Computed values

When HfOS in P2₁3 is calculated with r²SCAN+rVV10, the D_calc is 8.28 g/cc, the energy above the lowest-energy combination of other phases is -19 meV atom⁻¹ and the crystal binding energy relative to isolated atoms is 7.06 eV per atom.